DFT results

Fe₁₄CoSi (No. 65) was studied in r²SCAN, where its formation energy equals -0.09 eV/atom.

Within Boltzmann equation in r2SCAN, PbGe₂O₆ (No. 162) is found to have a ratio of the best direction's lattice thermal conductivity to the worst's at 300 K by the Boltzmann equation in r2SCAN of 1.05, a lattice thermal conductivity in its worst direction at 300 K by the Boltzmann equation in r2SCAN of 18.54 W/(m K), a mean width of the phonons, as a share of their frequency, in r2SCAN at 300 K of 1.0 % and a mean lattice thermal conductivity at 300 K by the Boltzmann equation in r2SCAN of 19.12 W/(m K).

AgZnGaTe₃ (No. 8) was studied in Boltzmann equation in the hybrid HSE06, where its share of the lattice thermal conductivity that is tunnelling between modes at 300 K by the Boltzmann equation in HSE06 equals 1.88 %, its ratio of the best direction's lattice thermal conductivity to the worst's at 300 K by the Boltzmann equation in HSE06 equals 1.29, its lattice thermal conductivity in its worst direction at 300 K by the Boltzmann equation in HSE06 equals 2.83 W/(m K), its mean width of the phonons, as a share of their frequency, at 300 K by the Boltzmann equation in HSE06 equals 1.99 %, its mean lattice thermal conductivity at 300 K by the Boltzmann equation in HSE06 equals 3.20 W/(m K) and its mean lattice thermal conductivity in HSE06 at 300 K in grains of 20 nm equals 0.990 W/(m K).

Within r²SCAN, Ti₂Sn₃ (No. 83) is found to have a largest atomic moment of 0.61 μB, a magnetisation of 0.00 T, a size of the spin polarisation at Fermi level of 0.00 % and a lead of parallel spins over the best other order of -8 meV per magnetic atom.

Within r2SCAN+rVV10, SrAu₈Bi₃(10-11) surface (No. 160) is found to have a surface energy of 0.95 J/m2.

spinel CoCr₂O₄ (temperature: 300, mass of: Cr, mass: 69.7) was studied in Boltzmann equation in r2SCAN, with Cr's mass set to 69.7 (remark: without scattering by spins), where its lattice thermal conductivity along b at 300 K by the Boltzmann equation in r2SCAN, with one element's mass changed equals 50.21 W/(m K) and its lattice thermal conductivity along c at 300 K by the Boltzmann equation in r2SCAN, with one element's mass changed equals 50.21 W/(m K).

Mg₃Se₂S(33-1) surface (No. 9) was studied in r²SCAN, where its surface energy equals 0.58 J/m2.

Zn2Sn2SbP3 (C2) was studied in AMSET without the carriers' screening of phonons (r2SCAN's bands fitted to HSE06's, with spin-orbit coupling), where its Seebeck coefficient with 10¹⁹ holes per cm³ at 600 K by AMSET equals 323 μV/K, its rate at which polar phonons scatter holes in the pure crystal at 600 K equals 26.6 per ps and its share of polar phonons in the pure crystal's scattering of holes at 600 K equals 87 %.

Within r²SCAN, Mg7Ag2 (P-3m1) is found to have a bulk modulus of 49 GPa.

Within Boltzmann equation in the hybrid HSE06, Mg₂SiO₄ (No. 164) is found to have a share of the lattice thermal conductivity that is tunnelling between modes in HSE06 at 300 K of 5.93 %, a ratio of the best direction's lattice thermal conductivity to the worst's at 300 K by the Boltzmann equation in HSE06 of 2.52, a lattice thermal conductivity in its worst direction at 300 K by the Boltzmann equation in HSE06 of 5.09 W/(m K), a mean width of the phonons, as a share of their frequency, in HSE06 at 300 K of 1.6 % and a mean lattice thermal conductivity at 300 K by the Boltzmann equation in HSE06 of 7.67 W/(m K). Experimentally, Mg2SiO4 (forsterite, Pnma) has a thermal conductivity of 3.336 W/(m K) (ceramic).

Within at 0 K, r2SCAN+rVV10, zinc-blende AlAs (F-43m) is found to have a largest clamped Pockels coefficient r of 1.08 pm/V, a largest clamped n³r of 25.4 pm/V and a clamped n³r over the permittivity along the field in the best direction of 2.50 pm/V.

Within r²SCAN, Ti₄PbC₃ (No. 194) is found to have a bulk modulus of 175 GPa.

ordered Hf₀.₂Zr₀.₈N(310) surface (No. 87) was studied in r²SCAN, where its work function equals 2.15 eV.

Within r2SCANh, of the electrons alone, at long wavelengths, GeO (P212121) is found to have a birefringence of 0.317 and a refractive index of 2.448. Experiment gives GeO (amorphous) a refractive index of 1.78.

Within r²SCAN, Y₃GaS₂(103) surface (No. 71) is found to have a work function of 3.22 eV.

Within r2SCAN+rVV10, GeSi₂Se₆ (No. 15) is found to have a volume of 26.0 Å³/atom.

ordered GaSb₀.₅P₀.₅ (No. 122) was studied in G₀W₀@r2SCAN (with r2SCAN's spin-orbit coupling added), where its theoretical least direct gap by G0W0 with spin-orbit coupling equals 1.54 eV and its theoretical excess of the least direct gap over the band gap by G0W0 with spin-orbit coupling equals 0.00 eV.

Bi₂Si₃O₉ (No. 176) was studied in HSE06, with r2SCAN's spin-orbit correction, where its theoretical band gap in the photodiode equals 4.72 eV.

Within r2SCAN+rVV10, Rb₂Sb₃Te₆(001) surface (No. 12) is found to have a work function of 1.73 eV.

Within r2SCAN+rVV10, TiTe₅(021) surface (No. 63) is found to have a work function of 4.62 eV.

Within HSE06, ordered Sc₂Te₂.₅S₀.₅ (No. 12) is found to have a theoretical band gap of 0.00 eV.

Within r²SCAN, CrMoO4 (Cmmm) is found to have a volume of 10.4 Å³/atom.

CoRu₃ (No. 194) was studied in LDA, where its density equals 12.27 g/cm³, its energy above competing phases equals 36 meV/atom and its states at Fermi level equals 0.93 per eV per atom.

Mg₂Al₂Te₂Se₃ (No. 164) was studied in an optimally tuned hybrid with spin-orbit coupling, where its theoretical band gap equals 2.88 eV.